First-principles data

Formula, Space group, Case, Theory, Remark, Result
monoclinic Ru3FeCa2Si2P2, C2, -, WC, -, density of states within about 0.4 eV of the Fermi energy 0.523 states/eV per atom
trigonal Sn2PbBa3O9, P-3m1, -, PBEsol, -, density of states within about 0.4 eV of the Fermi energy 0.322 states/eV per atom
cubic AlCo2Si, Fm-3m, ferromagnetic (001) sheets with alternating magnetization, HSE06, -, density of states within about 0.4 eV of the Fermi energy 0.174 states/eV per atom; highest spin magnetic moment among all atomic sites 1.074 μ_B; energy difference ΔE relative to the calculation started from ferromagnetic (FM) order 53.76 meV per Co atom
Ta2TiSi3C6, P3m1, +3% biaxial strain in the (11-20) plane, r2SCAN, "doubtful: the average over energy may be far from the value at the Fermi level itself, and can even change the other way", density of states within about 0.4 eV of the Fermi energy 0.292 states/eV per atom
orthorhombic Al6Mn, -, -, r²SCAN-L, -, density of states within about 0.4 eV of the Fermi energy 0.336 states/eV per atom
monoclinic Mo3TiAs8, Pm, -, MS-B86bl, -, density of states within about 0.4 eV of the Fermi energy 0.417 states/eV per atom
rhombohedral Cd7S5SeTe, R3m, -, r2SCAN, -, density of states within about 0.4 eV of the Fermi energy 0.091 states/eV per atom
trigonal Pd2PtFe, P3m1, up-up-down-down spin configuration, PBEsol, -, density of states within about 0.4 eV of the Fermi energy 1.123 states/eV per atom; highest spin magnetic moment among all atomic sites 2.840 μ_B; energy referenced to the calculation started from parallel spins 166.8 meV per Fe atom
orthorhombic Ag3FeF7, Cmmm, under +3.6% shear between [100] and [001], PBEsol, -, density of states within about 0.4 eV of the Fermi energy 0.528 states/eV per atom; DOS spin polarization near E_F 35.13 %; highest spin magnetic moment among all atomic sites 3.982 μ_B; strain-induced change in total energy 0.399 meV/atom; shearing stress 0.326 GPa
orthorhombic Ta13Cu3, Amm2, with the lattice vectors of Cu3Mo13, HISS, -, density of states within about 0.4 eV of the Fermi energy 0.600 states/eV per atom
rhombohedral CoRuSi4, R-3m, -, AM05, -, density of states within about 0.4 eV of the Fermi energy 0.404 states/eV per atom
monoclinic MnScH5, C2/c, -, HSE06, "doubtful: the run may have ended in a false, metastable or unconverged electronic or spin state", density of states within about 0.4 eV of the Fermi energy 0.127 states/eV per atom
trigonal Zr3NbSe6Te2, P3m1, with the lattice vectors of NbMo3Se6Te2, OFR2, -, density of states within about 0.4 eV of the Fermi energy 0.730 states/eV per atom
tetragonal Al3NiRhPt, P4mm, -, HSE06, -, density of states within about 0.4 eV of the Fermi energy 0.268 states/eV per atom
VSe2, P63mc, on the lattice of TaSe2, vdW-DF2, -, density of states within about 0.4 eV of the Fermi energy 0.500 states/eV per atom; DOS spin polarization near E_F 16.55 %; highest spin magnetic moment among all atomic sites 1.097 μ_B
Ir2AuCu21, P2/m, -, LDA, -, density of states within about 0.4 eV of the Fermi energy 0.451 states/eV per atom